Simulation summary

[HISS] PbSrHfS₄ [Cmmm] (remark: doubtful): hole mass (harmonic mean over directions) = 0.899 m_e
[DFT-r2SCAN] SrGaTaO₅ [C2/c]: hole mass (harmonic mean over directions) = 2.589 m_e
[DFT-r2SCAN] CsRb₂Mg₁₂As₉ [Cmmm]: hole mass (harmonic mean over directions) = 0.820 m_e, energy of mixing from CsMg4As3 and RbMg4As3 in the P4/mmm structure = 0.906 meV/atom
[DFT-PBEsol] KRbSnI₆ [Pc] (remark: doubtful): hole mass (harmonic mean over directions) = 1.533 m_e
[rev-vdW-DF2] GeP [P-3m1], sheet, 1 layer: hole mass (harmonic mean over directions) = 4.978 m_e
[r2SCAN-L] Ga4Se3S [C2/m], sheet, 3 layers: hole mass (harmonic mean over directions) = 5.530 m_e
[DFT-HSE06] Li4Ge2S3O3 [P1]: hole mass (harmonic mean over directions) = 0.760 m_e, energy of mixing from Li2GeO3 and Li2GeS3 in the Imm2 structure = 149.4 meV/atom
[DFT-PBEsol] Mg₂Cd₄S₄TeSe [Cm]: hole mass (harmonic mean over directions) = 0.354 m_e, shear modulus (Hill average) = 16.22 GPa, Young's modulus (Hill average) = 44.27 GPa, highest zone-centre vibration of the computed cell = 348.2 cm⁻¹, energy of mixing from MgCd2S2Te and MgCd2S2Se in the Imm2 structure = 2.473 meV/atom, Poisson's ratio (Hill average) = 0.364
[DFT-r2SCAN] MgHgZn2TeSe3 [Cm]: hole mass (harmonic mean over directions) = 0.282 m_e, energy of mixing from MgHgZn2Se4 and MgHgZn2Te4 in the I-42m structure = 10.14 meV/atom
[rev-vdW-DF2] WMo₂SSe₅ [Cm]: hole mass (harmonic mean over directions) = 0.910 m_e
[DFT-PBEsol] ordered GeSe₀.₂₅Te₀.₇₅ [P2/c] (remark: doubtful: the gap is so narrow that the bands may be inverted): hole mass (harmonic mean over directions) = 0.025 m_e
[DFT-r2SCAN] Cu2Al2Se2TeS [P1]: hole mass (harmonic mean over directions) = 0.465 m_e, shear modulus (Hill average) = 31.29 GPa, Young's modulus (Hill average) = 81.69 GPa, energy of mixing from CuAlSeTe and CuAlSeS in the Cc structure = 18.45 meV/atom, Poisson's ratio (Hill average) = 0.305, longitudinal speed of sound in a polycrystal = 4.878 km/s
[r2SCAN+D3(BJ)] Cu₄Sb₄Se₃STe₄ [Pm] (remark: doubtful): hole mass (harmonic mean over directions) = 0.479 m_e
[PBEsol+D3(BJ)] Cu₂InAlTe₄ [I4̄]: hole mass (harmonic mean over directions) = 0.181 m_e
[AK13] ordered Al₀.₇₅Ga₀.₂₅O [C2]: hole mass (harmonic mean over directions) = 1.128 m_e
[SOGGA] K2SrCr2O8 [R-3m] (remark: doubtful): hole mass (harmonic mean over directions) = 2.521 m_e